Computed values

Crystal & Space group & System & Method & Remark & Result \\
\hline
Co4Ca7Na5N12 & Pm & neutral V_{N}, at the N-rich extreme & DFT-r2SCAN & - & formation energy 0.40 eV \\
3R-niobium disulphide & - & - & r2SCAN+D4 & - & exfoliation energy 17.9 meV/Å²; exfoliation energy without the dispersion term 5.1 meV/Å² \\
Ac5RbP4Te2 & P-3m1 & (01-14) face & DFT-r2SCAN & - & surface energy 0.48 J/m² \\
Lu2Ni17 & P63/mmc & elements: metals & DFT-r2SCAN & another defect is cheaper & energy of the cheapest swap of two unlike atoms 2.50 eV \\
Bi2Y3O & P4/nmm & - & DFT-r2SCAN & - & calculated band gap 0.00 eV \\
Bi2O5Te & Aem2 & H_{i} & the study of a defect in DD-RSH-CAM (with r2SCAN+rVV10's lattice and size correction) & - & defect's acceptor level by DD-RSH-CAM, above the valence-band top 3.65 eV; defect's deepest level by DD-RSH-CAM, from the nearer band edge 0.43 eV; interstitial hydrogen's donor level below the conduction-band bottom, by DD-RSH-CAM 0.43 eV; formation energy of interstitial H⁺ at the valence-band top, from H2 gas, by DD-RSH-CAM -2.35 eV \\
Sm2FeRh5B2 & P4/mbm & - & DFT-r2SCAN & 4f moments left out & largest atomic moment 3.53 μB; magnetisation 0.36 T; size of the spin polarisation at Fermi level 27 %; lead of parallel spins over the best other order 43 meV per magnetic atom \\
TcCd7Ag16Si8Te8Se24 & Cm & - & r2SCAN+rVV10 & - & bulk modulus 43 GPa \\
AlIn2As3 & Cc & - & DD-RSH-CAM with spin-orbit coupling & - & calculated band gap 1.27 eV \\
VCuO3 & Pnma & - & r2SCAN+U & - & shear modulus 27 GPa; Young's modulus 68 GPa \\
Rh4Pt3Se11S2 & P3 & - & r2SCAN+rVV10 & the magnetic order is undecided & largest atomic moment 0.30 μB; magnetisation 0.00 T; size of the spin polarisation at Fermi level 0.00 %; lead of parallel spins over the best other order -3 meV per magnetic atom \\
Cu2BiSbS4 & Cm & - & r2SCAN+rVV10 & - & magnetic moment 0.00 μB per atom \\
HfAs2 & P4/nmm & - & DFT-r2SCAN & - & magnetic moment 0.00 μB per atom \\
CuTe2I & P2_1/c & (001) face & r2SCAN+D4 & - & ionization energy 5.37 eV \\
ZrHgO3 & Pnma & - & DD-RSH-CAM with spin-orbit coupling & - & calculated excess of the least direct gap over the band gap by DD-RSH-CAM 0.00 eV \\
Ge7Si3O20 & Cmmm & - & DFT-r2SCAN & - & density-of-states mass of the electrons 0.33 mₑ; density-of-states mass of the holes 1.38 mₑ; electrons' least distance to the next band, among the states near their edge 1.17 eV; electron mass in the lightest direction 0.30 mₑ; electron mass in the heaviest direction 0.36 mₑ; distance from the electrons' edge to the other spin's 0.00 eV \\